{"compound": "AlBa2Zn2", "space_group": "C2/m, no. 12", "system": "silver dopant on a zinc site (9-fold site), 1-in-12 replacement", "method": "DFT-PBEsol", "lattice constant a [Å]": 11.34, "lattice constant b [Å]": 4.895, "lattice constant c [Å]": 11.44, "mean distance from the doped site to its 2 nearest neighbours [Å]": 2.660, "change in volume per atom [%]": 0.549}
{"compound": "Ga2IrLaPt", "space_group": "Cmme, no. 67", "system": "tin dopant on a gallium site (5-fold site), 1-in-12 replacement", "method": "AM05", "density of states within about 0.4 eV of the Fermi level [states/eV per atom]": 0.543}
{"compound": "Ni3Ti", "space_group": "C2/m, no. 12", "system": "platinum dopant on a nickel site (site 1 of 2), 1-in-27 replacement", "method": "DFT-r2SCAN", "remark": "doubtful: the average over energy may be far from the value at the Fermi level itself, and can even change the other way", "density of states within about 0.4 eV of the Fermi level [states/eV per atom]": 0.342}
{"compound": "Ga6As5Sb", "space_group": "P3m1", "system": "neutral Ga vacancy (site 6 of 6), 36-atom cell, from the pure elements", "method": "MACE-MPA-0+D3(BJ) (machine-learned potential)", "formation energy [eV]": 2.83}